Simulation summary

Compound, Space group, System, Method, Remark, Result
WN, P63mc, -, RPBE, -, average DOS within approximately ±0.4 eV of the Fermi level 0.658 states/eV per atom
FTa2, No. 69, "F(i)^× defect, 36-atom host supercell", PBEsol, -, average DOS within approximately ±0.4 eV of the Fermi level 0.635 states/eV per atom
Ta3NbC3, R3m, "Sn substituting for Ta (site 1 of 3), 8.33% Sn", PBE, -, average DOS within approximately ±0.4 eV of the Fermi level 0.340 states/eV per atom
C2NNb2Ta4, No. 1, -, r2SCAN, -, average DOS within approximately ±0.4 eV of the Fermi level 0.328 states/eV per atom; enthalpy of mixing ΔH_mix from the Cm end members Ta4Nb2N3 and Ta4Nb2C3 -13.52 meV per atom
C2N2Nb3Zr, No. 156, "H(i)^× defect, 32-atom host supercell", r2SCAN, -, average DOS within approximately ±0.4 eV of the Fermi level 0.337 states/eV per atom
ordered Hf0.5Ti0.5N, No. 164, "C(N) defect, 25% C substitution", LAK, -, average DOS within approximately ±0.4 eV of the Fermi level 0.268 states/eV per atom
ordered Hf0.25Zr0.75N, No. 166, -, PBEsol, -, average DOS within approximately ±0.4 eV of the Fermi level 0.304 states/eV per atom
AlCNb2 MAX phase, -, "C(i)^× defect, (0001) biaxial strain ε = -0.75% (indexed on the ordered crystal's axes), 32 atoms per cell", PBE, -, average DOS within approximately ±0.4 eV of the Fermi level 0.377 states/eV per atom
AgAl3, No. 65, "Pb(Al) defect (next to 4 Ag and 8 Al), substitution level 1/24", PBEsol, -, average DOS within approximately ±0.4 eV of the Fermi level 0.350 states/eV per atom
Mo2Se8TaW, No. 25, -, LDA, doubtful, average DOS within approximately ±0.4 eV of the Fermi level 0.270 states/eV per atom
AlTa, No. 166, -, LAK, -, average DOS within approximately ±0.4 eV of the Fermi level 0.598 states/eV per atom
HgNa2Sn, No. 216, "V(Sn)^× defect, 32-atom host supercell", PBEsol, -, average DOS within approximately ±0.4 eV of the Fermi level 0.245 states/eV per atom
As3B2Ga, No. 156, -, vdW-DF, -, average DOS within approximately ±0.4 eV of the Fermi level 0.058 states/eV per atom
Ir2P3RuSc3, No. 38, -, vdW-DF-C09, -, average DOS within approximately ±0.4 eV of the Fermi level 0.463 states/eV per atom
Co3Cu3Pt2, No. 99, -, PBE, -, average DOS within approximately ±0.4 eV of the Fermi level 0.856 states/eV per atom; spin polarization around the Fermi energy -52.25 %; largest on-site spin moment 1.731 Bohr magnetons
PbGe, F-43m, -, AM05, -, average DOS within approximately ±0.4 eV of the Fermi level 0.176 states/eV per atom; highest phonon frequency at q = 0 for the cell used in the calculation 179.5 cm⁻¹